Al5NbRh (P4/mmm); r²SCAN; theoretical density 4.889 g/cm³; ⟨d_NN⟩ 2.577 Å; unit-cell parameter a 4.130 Å; c 6.585 Å; mean distance d_avg of the 12 nearest atoms from the Nb site 2.852 Å
Ta (Cccm); r²SCAN; theoretical density 16.30 g/cm³; ⟨d_NN⟩ 2.847 Å; unit-cell parameter a 2.935 Å; b-axis lattice constant 5.145 Å; mean distance d_avg of the 10 nearest atoms from the Ta site 2.913 Å; vs lab value: Ta (Im-3m): density = 16500 kg/m³ (293 K)
O3PbSn (R-3c), at 6 gigapascals; r²SCAN; theoretical density 9.512 g/cm³; ⟨d_NN⟩ 2.138 Å; shortest distance between lead and a neighbouring atom 2.524 Å; vs lab value: O3PbSn (phase not stated) at ambient pressure: density = 8.1 g/cm³
FeMnSn (Pnma); GGA-PBEsol; theoretical density 8.764 g/cm³; ⟨d_NN⟩ 2.581 Å; unit-cell parameter a 5.281 Å; b-axis lattice constant 4.161 Å; c 7.916 Å; mean distance d_avg of the 12 nearest atoms from the Sn site 2.793 Å